## Ca3MnZr4(AsO4)8 [I-42m]
B3LYP results
remark: the magnetic order is undecided
max. atomic moment: 4.32 μB
magnetization: 0.10 T

## Mn3Fe [P4/mmm]
DFT-r2SCAN results
max. atomic moment: 3.78 μB
magnetization: 1.10 T
absolute DOS spin polarization at E_F: 76 %
energy of the lowest non-ferromagnetic order relative to the ferromagnetic state: -156 meV per magnetic atom

## NiO [Fm-3m]
DFT-r2SCAN results
max. atomic moment: 1.57 μB
magnetization: 0.00 T
energy of the lowest non-ferromagnetic order relative to the ferromagnetic state: -168 meV per magnetic atom
expt.: ordered moment = 1.8 μB (for Ni, antiferromagnetic)

## tetragonal Fe31IrPd32 [I4/mmm]
DFT-r2SCAN results
max. atomic moment: 3.30 μB
magnetization: 1.46 T
absolute DOS spin polarization at E_F: 55 %
energy of the lowest non-ferromagnetic order relative to the ferromagnetic state: 17 meV per magnetic atom